Simulation summary

Si<sub>2</sub>N<sub>2</sub>O (space group Cmc2<sub>1</sub>, No. 36), V<sub>O</sub>-V<sub>Si</sub> pair, charge -3, spin 1/2, about C1 symmetry, nucleus: Si with 3 N at 1.74 to 1.76 Å, with the most spin
functional: HSE06
remark: the isotropic part lacks core polarization
isotropic ²⁹Si hyperfine coupling a: -1110 MHz
axial ²⁹Si hyperfine coupling b (A∥ = a + 2b): -62.2 MHz